Simulation summary

Calculations on the reaction Hf(NMe2)4 → C8H23HfN4* + H* (by C-H scission; Hf(NMe2)4 = tetrakis(dimethylamido)hafnium) at a full inhibitor layer of 1-hexene (bound by BuCHCH2 → C6H11* + ½ H2; 3.4 per nm²) on clean W(110) (1.48 nm² cell) with optB88-vdW//r²SCAN+rVV10 (remark: not checked against measurements; the inhibitors move aside, over an unknown barrier) yield a transition-state energy referenced to the reactants at infinite separation of 0.54 eV, a barrier height measured from the adsorbed state of 1.68 eV, a ΔETS = ETS(with inhibitor) − ETS(without inhibitor), best site on each surface of 3.46 eV and an E(adsorbed products) − E(separated reactants) of -0.33 eV. With transition-state theory on HSE06-D3(BJ)//r²SCAN+rVV10, we obtain for the reaction O-H* + GaMe3 → O-GaMe2* + CH4 (GaMe3 = trimethylgallium) at a full inhibitor layer of (dimethylamino)trimethylsilane (bound by SiMe3(NMe2) + H* → SiC3H9* + C2H7N; 2.5 per nm²), less one molecule per cell, on amorphous HfO2 surface bearing 6.7 OH groups per nm² (1.19 nm² cell, gas at 10 Pa) (remark: not checked against measurements; one patch of a glass that a learned potential made; with estimated vibrations) a log₁₀ of the net reaction rate per surface site (s⁻¹) at 150 °C, side reactions ignored of 4.4, a log₁₀ of the net reaction rate per surface site (s⁻¹) at 250 °C, side reactions ignored of 4.3 and a log₁₀ of the net reaction rate per surface site (s⁻¹) at 350 °C, side reactions ignored of 3.8. With r²SCAN+rVV10, we obtain for the reaction Si-H* + MoCl5 → Si-Cl* + MoHCl4 at a full inhibitor layer of butanethiol (bound by BuSH + NH2* → C4H9S* + NH3; 3.4 per nm²) on NH2/H-terminated Si(100)-(2×1) (one of each per dimer, all NH2 on the same side of the dimer row) (1.18 nm² cell) (remark: not checked against measurements) an E(adsorbed products) − E(separated reactants) of -0.53 eV and a reaction energy from the separated reactants to the separated products of 0.45 eV. Calculations on the reaction Hf(NMe2)4 → C8H23HfN4* + H* (by C-H scission; Hf(NMe2)4 = tetrakis(dimethylamido)hafnium) at a full inhibitor layer of butanal (bound by butanal → C4H7O* + ½ H2; 5.4 per nm²), less one molecule per cell, on clean Pt(111) (1.67 nm² cell) with optB88-vdW//r²SCAN+rVV10 (remark: not checked against measurements; the reference layer relaxed to a lower form) yield a transition-state energy referenced to the reactants at infinite separation of 0.08 eV, a barrier height measured from the adsorbed state of 1.01 eV and a ΔETS = ETS(with inhibitor) − ETS(without inhibitor), best site on each surface of 3.00 eV. Calculations on the reaction Ru(EtCp)2 → RuC14H17* + H* (Ru(EtCp)2 = bis(ethylcyclopentadienyl)ruthenium) at a full inhibitor layer of aniline (bound by aniline → C6H6N* + H*; 1.4 per nm²), less one molecule per cell, on dried amorphous SiO2 surface exposing strained Si sites (free OH density 1.4 nm⁻²) (1.45 nm² cell) with HSE06-D3(BJ)//r²SCAN+rVV10 (remark: not checked against measurements; an unconfirmed saddle; one patch of a glass that a learned potential made; the slab has a lower form) yield a transition-state energy referenced to the reactants at infinite separation of -0.44 eV. Calculations on the reaction Ru(PhEt)(Et-chd) → Ru(PhEt)* + Et-chd* (Ru(PhEt)(Et-chd) = (1-ethyl-1,4-cyclohexadiene)(ethylbenzene)ruthenium) at a full inhibitor layer of pyridine (bound by pyridine → C5H4N* + ½ H2; 4.7 per nm²), less one molecule per cell, on bare Cu(111) (1.48 nm² cell) with optB88-vdW//r²SCAN+rVV10 (remark: not checked against measurements; a higher saddle may lie on the way; a spectator ligand has slipped on or left its metal; from a constrained structure, not a true saddle; the inhibitors move aside, over an unknown barrier) yield a transition-state energy referenced to the reactants at infinite separation of 2.32 eV, a barrier height measured from the adsorbed state of 3.47 eV and a ΔETS = ETS(with inhibitor) − ETS(without inhibitor), best site on each surface of 2.50 eV. Calculations on the reaction Ru(EtCp)2 → C14H17Ru* + H* (by C-H scission; Ru(EtCp)2 = bis(ethylcyclopentadienyl)ruthenium) at a full inhibitor layer of benzenethiol (bound by PhSH → C6H5S* + ½ H2; 1.9 per nm²), less one molecule per cell, on clean Ru(0001) (1.57 nm² cell) with r²SCAN+rVV10 (remark: not checked against measurements; an unconfirmed saddle; the inhibitors move aside, over an unknown barrier) yield a transition-state energy referenced to the reactants at infinite separation of -1.52 eV, a barrier height measured from the adsorbed state of 0.69 eV and a ΔETS = ETS(with inhibitor) − ETS(without inhibitor), best site on each surface of 0.77 eV. With ωB97M-V//r²SCAN+rVV10, we obtain for the reaction GaCl3 → GaCl2* + Cl* at a full inhibitor layer of aniline (bound by aniline + OH* → C6H6N* + H2O; 4.5 per nm²), less one molecule per cell, on amorphous Al2O3 surface bearing 7.2 OH groups per nm² (1.11 nm² cell) (remark: not checked against measurements; one patch of a glass that a learned potential made; the slab has a lower form; the top may be a constrained point on the way into the layer) a transition-state energy referenced to the reactants at infinite separation of -0.97 eV and a ΔETS = ETS(with inhibitor) − ETS(without inhibitor), best site on each surface of 0.92 eV. Calculations on hydridodimethylaluminium adsorbed on a full inhibitor layer of aniline (bound by aniline → C6H6N* + ½ H2; 4.5 per nm²), less one molecule per cell, on TiN (100), bare (1.78 nm² cell) with transition-state theory on rev-vdW-DF2//r²SCAN+rVV10 (remark: not checked against measurements; with estimated vibrations) yield an Ea(molecular desorption, 250 °C) in the Arrhenius rate law of 1.70 eV, a log10 of the rate coefficient for molecular desorption in s⁻¹ at 150 °C of -0.4, a log10 of the rate coefficient for molecular desorption in s⁻¹ at 250 °C of 3.5 and a log10 of the rate coefficient for molecular desorption in s⁻¹ at 350 °C of 6.1. With rev-vdW-DF2//r²SCAN+rVV10, we obtain for the reaction O-H* + CoCp2 → O-Co(C5H5)* + CpH (CoCp2 = bis(cyclopentadienyl)cobalt) on native-oxide model for ruthenium consisting of a disordered RuO2 layer on Ru(0001) with 3.8 OH per square nanometre (1.57 nm² cell) (remark: r2SCAN+rVV10 missed its lab check on barriers; its electronic state is in doubt; one patch of a glass that a learned potential made) a transition-state energy referenced to the reactants at infinite separation of -0.04 eV. Calculations on the reaction [C8H17O3P]H* + HfCp(NMe2)3 → [C8H17O3P]Hf(C5H5)(NMe2)2* + HNMe2 (HfCp(NMe2)3 = (cyclopentadienyl)tris(dimethylamido)hafnium) at a full inhibitor layer of octylphosphonic acid (bound by OctPO3H2 + NH2* → PC8H18O3* + NH3; 4.3 per nm²), less one molecule per cell, on amorphous Si3N4 surface with 4.3 NH2 nm⁻² and 4.3 NH nm⁻² (1.16 nm² cell, gas at 10 Pa) with transition-state theory on HSE06-D3(BJ)//r²SCAN+rVV10 (remark: not checked against measurements; its edge-sharing tetrahedra may be unusually reactive; one patch of a glass that a learned potential made; the reference layer relaxed to a lower form; the slab has a lower form; with estimated vibrations) yield a log₁₀ of the net reaction rate per surface site (s⁻¹) at 150 °C, side reactions ignored of -21.5, a log₁₀ of the net reaction rate per surface site (s⁻¹) at 250 °C, side reactions ignored of -18.6 and a log₁₀ of the net reaction rate per surface site (s⁻¹) at 350 °C, side reactions ignored of -16.6.